DFT results

zinc-blende CdTe (F-43m), Zr on Cd's site, charge +2, atom: Cd with 4 Te at 2.81 to 2.98 Å, 4.7 Å from the defect / r²SCAN / ground-state Bader charge of Cd: 0.60 e / Bader charge difference Δq of Cd (defective minus pristine crystal): 0.00 e
one Cd atom on free-standing monolayer 1T-SnS2 with one S vacancy in the upper face, where it lands from above / r2SCAN+rVV10 / atoms-in-molecules (AIM) charge on Cd: 0.44 e / Hirshfeld magnetic moment of Cd: 0.00 μ_B / spin moment of the whole cell (N↑ − N↓): 0.0 μ_B / r_min(Cd–Sn): 2.94 angstrom
TiSi2 (Cmcm), Cd migration by the interstitial mechanism, axes a < c < b / r²SCAN / QTAIM (Bader) net atomic charge of Cd at the saddle point: -0.66 e / μ(Cd) at the transition state: 0 μ_B / saddle-point relaxation volume: 34.0 Å³ / shortest Cd-Si interatomic distance at the saddle point: 2.33 angstrom / shortest Cd-Ti interatomic distance at the saddle point: 2.72 angstrom